DFT results

gaseous GeCl3(Me-amd)⁺, doublet, cation of: trichloro(N,N'-dimethylacetamidinato)germane; ωB97X-D3(BJ); minimum Cl-Ge-N angle: 83 degrees; largest angle subtended at Ge by Cl and N: 157 degrees; N–Ge–N angle: 55 degrees